Sn4GeSeTe4 in R3m, No. 160, at 4.5 GPa | PBE | cell volume per atom 28.1 A^3/atom
ordered W0.5Mo0.5 in R-3m, No. 166 | WC | average DOS within approximately ±0.2 eV of the Fermi level 0.765 states/eV per atom | average vF 6.988 10⁵ m/s
GaLuO3 in R3c | LDA (VWN) | average electron effective mass 0.36 m_e
TiAlAs in Fdd2, No. 43, +3.6% biaxial strain in the (001) plane, other dimensions held | PET-MAD-S 1.6 (machine-learned potential) | elastic strain energy 35.96 meV per atom | avg. in-plane stress (+ = tension) 9.348 GPa
ordered Ga0.5Al1.5O3 in R-3, No. 148, R-3 order with 12% unlike pairs | PBE | energy relative to the ordered R3 structure 1.401 meV per atom
CoRuCu4 in P4/mmm, No. 123 | SevenNet-0 (machine-learned potential) (remark: doubtful: it relaxed to a cell whose proportions differ from the given one's by over 8%) | single-crystal elastic constant C11 99.85 GPa | single-crystal elastic constant C12 179.9 GPa | single-crystal elastic constant C13 119.2 GPa | single-crystal elastic constant C33 183.6 GPa | single-crystal elastic constant C44 41.52 GPa
YVO3 in Pm-3m, No. 221 | PET-OMat-S (machine-learned potential) (remark: not the ground state) | lowest optical-branch frequency at the BZ center (negative for an imaginary mode) -174.1 1/cm
ordered Mg0.5Zn0.5Se in P3m1, No. 156 | PBE | unit-cell parameter a 4.143 angstrom | lattice parameter c 6.785 angstrom | ρ_calc 4.077 g/cc | mean nearest-neighbour distance 2.510 angstrom
LaAgOS in P3m1, No. 156, at 1.5 GPa | PBEsol | unit-cell parameter a 4.114 angstrom | lattice parameter c 5.742 angstrom | ρ_calc 5.817 g/cc | mean nearest-neighbour distance 2.382 angstrom | shortest Ag nearest-neighbour distance 2.389 angstrom | longest Ag–X distance (X = first-shell neighbor) 2.636 angstrom; vs experiment: LaAgOS (P4/nmm) at ambient pressure: density 6.3 g/cm³ (directly measured, not from X-ray cell, measured density)
TaNbO5 in P2/m, +2.4% biaxial strain in the (001) plane | optB88-vdW (remark: doubtful) | average electron effective mass 1.28 m_e
PtS2 in P63mc, No. 186 | HSE06@PBE | calculated VBM–CBM gap 1.09 eV; vs experiment: PtS2 (P-3m1): band gap 0.95 eV
TaVSe5 in I4mm, No. 107, at 4 GPa | PBEsol | average DOS within approximately ±0.2 eV of the Fermi level 0.610 states/eV per atom
InAl5P2As4 in Pmm2, No. 25, -2.4% biaxial strain in the (010) plane | PET-OMat-S (machine-learned potential) | cell volume per atom 22.7 A^3/atom
akimotoite (MgSiO3), +2% uniaxial strain along [0001] | PET-OMat-S (machine-learned potential) | elastic strain energy 3.524 meV per atom | uniaxial tensile stress (negative in compression) 6.113 GPa
Au2S3 in Fdd2 | PBE0@PBE (remark: doubtful: the step to a band edge, which was taken from another method's bands, may not hold here) | calculated VBM–CBM gap 1.44 eV
Al2GaP2As in P3m1, No. 156 | PBEsol | ΔEf -0.46 eV per atom
Sn2GeSiO8 in I-4, No. 82, +1.6% biaxial strain in the (110) plane, other dimensions held | PBEsol | average electron effective mass 0.19 m_e
ordered Sn0.125Ge0.875S in Cm, No. 8 | rVV10 | harmonic mean of the directional hole effective masses 0.581 m_e
Ge2VBiS5 in P3m1, No. 156, at 1.5 GPa | rVV10 | unit-cell parameter a 3.818 angstrom | lattice parameter c 15.06 angstrom | ρ_calc 4.939 g/cc | mean nearest-neighbour distance 2.620 angstrom | shortest Ge nearest-neighbour distance 2.672 angstrom | longest Ge–X distance (X = first-shell neighbor) 2.762 angstrom
AuCo2Sn in P-6m2, No. 187, spins ferromagnetic | LDA | calculated VBM–CBM gap 0.00 eV
TaAs2 in C2/m, No. 12, +1.6% biaxial strain in the (010) plane | PW91 | elastic strain energy 8.787 meV per atom | avg. in-plane stress (+ = tension) 4.587 GPa
GdLaSi4 in I-4m2, No. 119 | MACE-MPA-0 (machine-learned potential) | compression modulus 86 GPa
SnTiSi2O8 in I-4m2, No. 119 | PBEsol (remark: without LO-TO splitting) | highest Γ-point phonon frequency 1027 1/cm
BC8 C, -2.4% biaxial strain in the (110) plane | r2SCAN | harmonic mean of the directional hole effective masses 0.457 m_e | avg. in-plane stress (+ = tension) -30.90 GPa; vs experiment: unstrained C (diamond, Fd-3m): hole mass 0.75 m_e (300 K, density-of-states)